Calculated properties

compound, symmetry, system, functional, remark, change in rigid work of separation per Mo atom relative to the pure crystal [eV], theoretical cohesive strength for rigid-block separation [GPa], relative change in peak traction with respect to the pure crystal [%]
iridium, "Fm-3m, No. 225", "cleavage fracture on a (111) plane decorated with Mo_Ir substitutional defects, 3.91 Mo atoms/nm² (1 per 4 primitive surface cells), charge-neutral supercell, cleaved between atomic layers 2.22 Å apart", r²SCAN, not checked against measurements, 0.48, 43.8, 3.1